ordered Ta₀.₆Nb₀.₄N (P6̄m2), substitutional carbon impurity at the nitrogen site (next to 6 Nb), with 20% carbon by PBEsol → density of states within about 0.4 eV of the Fermi level 0.307 states/eV per atom
In₂Al₃P₂As₃(100) (C2), 9.1 Å thick by r²SCAN+SOC → electron affinity 3.5 eV
RbMoPO₅Cl(100) (P4/nmm), 12.9 Å thick by LDA → magnetic moment 0.1 μB/atom
Ho₂CN₂O₂ (P3̄m1) by PBEsol → volume 14 Å³/atom
Pd-In-Ga compound Pd₈InGa₂ (Immm), substitutional gold impurity at the palladium site (next to 2 Ga, 2 In and 7 Pd), 1 in every 24 substituted by PBEsol → density of states within about 0.4 eV of the Fermi level 0.403 states/eV per atom
Al₃BAs₄ (Cm) by PET-MAD-S 1.6 (machine-learned potential) → elastic Debye temperature 437.5 K
β-ZnMoO₄, substitutional germanium impurity at the oxygen site (2-fold site), with 12.5% germanium by LDA → net spin moment of the cell 1.983 μB, largest spin moment on one atom 1.293 μB
ordered InCl₀.₆I₀.₄(100) (C2/m), 6.3 Å thick by HSE06 → calculated smallest direct gap 2.574 eV
In5AlAs3Sb3 (Amm2) by PBEsol → density of states within about 0.4 eV of the Fermi level 0.378 states/eV per atom
SrAu2Zn2 (Cmme), Ga substituting for Zn (4-fold site), 1 in 12 by PBEsol → lattice constant a 6.447 Å, lattice constant b 6.440 Å, lattice constant c 10.03 Å, mean distance from the doped site to its 4 nearest neighbours 2.588 Å, change in volume per atom 0.016 %
magnesium cadmium zinc telluride MgCd₂ZnTe₄ (Pmm2), neutral missing magnesium atom, pure-element reservoirs, 32-atom supercell by GAM (remark: doubtful: it includes the strain energy of another functional's geometry) → formation energy 2.2 eV
thallium cadmium bromide TlCdBr₃ (Pnma), (010)-oriented surface, 4.1 Å thick by HSE06 → electron affinity 2.6 eV